DFT results

compound	space group	system	theory	remark	result	observed
SnTi2TaS8	P2/m	-	r2SCAN+D3(BJ)	-	avg. distance from Ti to its 6 NNs 2.446 angstrom	-
CdHgSe2	Cm	(010) surface, 4.3 Å film	DFT (r2SCAN)	-	E_surf 0.23 J/m^2	-
Sc3SeS2	Immm	(001) surface, 5.6 Å film	DFT (LDA)	-	workfunction 3.15 eV	-
Zn4P2BrCl	I-4	-	AM05	-	hole effective mass mh* harmonically averaged over directions 0.809 m_e; G_Hill 17.34 GPa; polycrystalline Young's modulus (Hill) 46.18 GPa; highest zone-center phonon frequency of the computed cell 404.5 cm-1; νH 0.332; polycrystalline P-wave velocity 4.155 km/s	-
(110)-oriented Ga2IrCr surface	Fm-3m	t_film = 4.3 Å	DFT (PBEsol)	-	average nearest-neighbor distance 2.609 angstrom; height difference between the highest and lowest nuclei in the film 2.519 angstrom; shortest interatomic distance 2.584 angstrom	-
Ni6CuIn5	P-6m2	-	DFT (r2SCAN)	-	DOS within ~0.4 eV of EF 0.532 states/eV per atom	-
Ge3Si2	Imm2	-	hybrid DFT (HSE06)	-	calculated largest energy gap near the Fermi level 0.906 eV; calculated occupied-unoccupied gap 0.906 eV	Si0.4Ge0.6 (alloy, amorphous): optical gap 1.53 eV (film, hydrogenated (about 10 at.% H), E04 gap (absorption 10^4 cm-1), photothermal deflection spectroscopy)
Hg2MgO3	P1	-	r2SCAN+D3(BJ)	-	average volume per atom 13.9 Å3/atom	-
PtPd5Ag4	P4/mmm	(110) surface, 7.9 Å film	DFT (PBEsol)	-	DOS within ~0.2 eV of EF 0.815 states/eV per atom	-
(010)-oriented BiMnCuSe3 surface	P21/m	t_film = 7.9 Å	DFT (PBEsol)	not the ground state	total magnetic moment per atom 0.83 Bohr magnetons per atom	-
cubic Laves phase lanthanum dialuminide	Fd-3m	neutral interstitial N (N_i), Al-rich case, periodic cell with 24 atoms	DFT (PBEsol)	doubtful	energy of formation -0.90 eV	-
gadolinium pyrogermanate (Gd2Ge2O7)	P1	Si at the Ge position (Si_Ge) (site 4 of 4), substitution level 1/8	hybrid DFT (HSE06)	-	calculated largest energy gap near the Fermi level 5.582 eV; calculated occupied-unoccupied gap 5.582 eV; total spin moment per cell 56 μ_B; maximum atom-resolved spin moment 6.848 μ_B	-
L12 SnNi3	-	Ge at the Ni position (Ge_Ni), substitution level 1/24	r2SCAN+rVV10	-	DOS within ~0.4 eV of EF 0.563 states/eV per atom	-
Ti4AlN3	P63/mmc	Cu substituting for Ti (6-fold site), 12.5% Cu	DFT (r2SCAN)	-	average of the 6 shortest interatomic distances from the doping site 2.335 angstrom; change in cell volume per atom 2.748 %	-
WCaSr2N4	Pmn21	Nb at the W position (Nb_W), substitution level 1/4	DD-RSH-CAM	-	calculated largest energy gap near the Fermi level 1.884 eV; calculated occupied-unoccupied gap 1.827 eV; total spin moment per cell 1 μ_B; maximum atom-resolved spin moment 0.555 μ_B	-
CuFeHf2	Fm-3m	neutral Hf antisite on the Fe site (Hf_Fe), 32-atom supercell, referenced to the pure elements	PET-OMat-S (machine-learned potential)	-	energy of formation 2.17 eV	-
wurtz-stannite CdCu2SiSe4	-	C at the Se position (C_Se) (site 2 of 3), substitution level 1/16	DD-RSH-CAM	doubtful	calculated largest energy gap near the Fermi level 0.922 eV; total spin moment per cell 0.000 μ_B	-
ZnSr2PAs	P21/m	-	DFT (PBEsol)	-	hole effective mass mh* harmonically averaged over directions 0.151 m_e; G_Hill 17.78 GPa; polycrystalline Young's modulus (Hill) 46.47 GPa; νH 0.306; polycrystalline P-wave velocity 3.857 km/s	-
FeCa3O4	Pm-3m	-	AM05	-	total magnetic moment per atom 0.50 Bohr magnetons per atom	-
CsSnS3	P-1	(110) surface, 14.4 Å film	HISS	-	electron affinity 2.78 eV	-
Ni3Pd2GeSi3	Amm2	-	optB88-vdW	doubtful: it includes the strain energy of another functional's geometry	ΔEf -0.29 eV atom⁻¹	-
Ta5VCN5	P3m1	Sn substituting for V, 1 in 4	DFT (PBEsol)	-	substitutional energy 5.31 eV	-
molybdenum mononitride (MoN)	P3m1	Ir at the Mo position (Ir_Mo), substitution level 1/18	hybrid DFT (HSE06)	-	DOS within ~0.4 eV of EF 0.378 states/eV per atom	-
La2NBi	-	thin (100)-oriented layer, ca. 7 Å thick, outermost lanthanum exchanged for indium	DFT (LDA)	-	workfunction 3.86 eV	-
AlGa3S3Se	Cm	-	DFT (LDA)	-	calculated band gap 1.27 eV	-
Au2NpGe2	Fmmm	-	DFT (r2SCAN)	not the ground state	total magnetic moment per atom 0.80 Bohr magnetons per atom	-
Zn6S5Se	C222	-	DFT (PBEsol)	-	bulk modulus 76 GPa	-
MnFe3Ni2	C2/m	(001) surface, 10.4 Å film	DFT (r2SCAN)	-	total magnetic moment per atom 2.24 Bohr magnetons per atom	-
SrMgCu10	Pmmm	-	DFT (PBEsol)	-	DOS within ~0.4 eV of EF 0.334 states/eV per atom	-
gray antimony (Sb)	-	substitutional Cu (Cu_Sb), substitution level 1/32	MS-B86bl	-	DOS within ~0.4 eV of EF 0.376 states/eV per atom	-
Ag3RuSc4	P4/mmm	-	DFT (r2SCAN)	-	lattice constant a 3.304 angstrom; cell parameter along the c axis 13.90 angstrom	-
Zn3HgBe2Te6	Cm	S at the Te position (S_Te) (site 6 of 6), substitution level 1/18	PET-MAD-S 1.6+D3(BJ) (machine-learned potential)	-	substitutional energy -0.71 eV	-